Simulation summary

HSE06 ΔSCF gives a Zr atom (bonded to 6 O at 2.07 to 2.61 Å; 2.2 Å from the defect's centre; 1.6 Å into the amorphous ZrO2 from the interface) at an O vacancy (charge +1; spin moment 1 μB; 1.8 Å into the amorphous ZrO2 from the interface) in a stack of a-ZrO2/a-Al2O3 stack (remark: atoms' shifts narrowly missed their lab check; one small model of the interface; the mean of any spin-split line) a Zr 3d core-level shift relative to the same atom in the defect-free structure of -1.20 eV.
PBEsol ΔSCF on HSE06 geometries predicts that a Zr atom (bonded to 5 O at 1.97 to 2.81 Å; 3.9 Å from the defect's centre; 2.3 Å into the amorphous Hf0.5Zr0.5O2 from the interface) at an O vacancy (charge -2; 5.6 Å into the amorphous Hf0.5Zr0.5O2 from the interface) in a stack of a-Hf0.5Zr0.5O2/a-SiO2 stack (remark: atoms' shifts narrowly missed their lab check; one small model of the interface; includes a wider rearrangement of the stack) has a core-level shift (CLS) of Zr 3d from its mean binding energy inside the pristine (defect-free) amorphous Hf0.5Zr0.5O2 of -1.87 eV, a ΔE_init(Zr 3d) relative to the mean binding energy inside defect-free a-Hf0.5Zr0.5O2 of -1.24 eV and a final-state contribution to the Zr 3d core-level shift relative to the mean line inside defect-free amorphous Hf0.5Zr0.5O2 of -0.63 eV.
HSE06 ΔSCF on r2SCAN geometries predicts that a defect pair of a nitrogen interstitial and a substitutional zirconium impurity at the aluminum site in wurtzite AlN (charge -2, atom: Zr with 6 N at 2.09 to 2.94 Å, part of the defect) (remark: such values missed their lab check, which had only other elements) has a ΔEB(Zr 3d) relative to Zr_Al (q = +1) of -2.41 eV.